Calculated properties

At the r2SCAN level, RhGa₂Al in Cmcm, No. 63 shows a mean Bader charge (Rh) of -1.81 e, a mean Bader charge (Ga) of 0.11 e and a mean Bader charge (Al) of 1.59 e.

At the r2SCAN level, CaLaNi₄Sn₂ in P6̄m2, No. 187 shows a mean Bader charge (Ca) of 1.40 e, a mean Bader charge (La) of 1.47 e, a mean Bader charge (Ni) of -0.59 e and a mean Bader charge (Sn) of -0.26 e.

According to r2SCAN, magnesium tetraborate (MgB₄O₇) in Cmcm, No. 63 has a mean Bader charge (Mg) of 1.78 e, a mean Bader charge (B) of 2.44 e and a mean Bader charge (O) of -1.65 e.

At the r2SCAN level, Ta₂V₃Cr in R3̄m, No. 166 shows a mean Bader charge (Ta) of 0.34 e, a mean Bader charge (V) of 0.05 e and a mean Bader charge (Cr) of -0.85 e.